Simulation summary

* TaSn2PtS8 [P2/m], -1% biaxial strain in the (001) plane: r²SCAN+rVV10 volume per atom 21.3 Å^3/atom
* RuCo2PtRh2Al6 [Pmm2]: HSEsol calculated energy band gap 0.00 eV
* Cs4RbAuO2Se [P4/mmm]: SevenNet-0 (machine-learned potential) E_form -1.04 eV atom⁻¹
* MgZn7S7Se [P3m1]: DFT-PBEsol volume per atom 20.0 Å^3/atom
* Si2CSn [Pmm2]: v2-sregTM (remark: doubtful: the average over energy may be far from the value at the Fermi level itself, and can even change the other way) N(E) within ~0.2 eV of E_F 0.417 states/eV per atom
* VPt3S3Se5 [P3m1]: optB86b-vdW calculated energy band gap 0.00 eV
* diarsenic trioxide [R3m], -1% uniaxial strain along [1-100]: rev-vdW-DF2 (remark: doubtful: it relaxed to a cell whose proportions differ from the given one's by over 8%) calculated lowest direct bandgap 2.551 eV [measured: unstrained As2O3 (monoclinic, P21/c): band gap 4.0 eV]
* Mn2MoN [R3m]: PBEsol+DMFT largest lasting magnetic moment of any d shell in the paramagnetic regime 1.266 Bohr magnetons, maximum instantaneous local moment of a d shell 2.374 Bohr magnetons, mass enhancement m*/m 2.136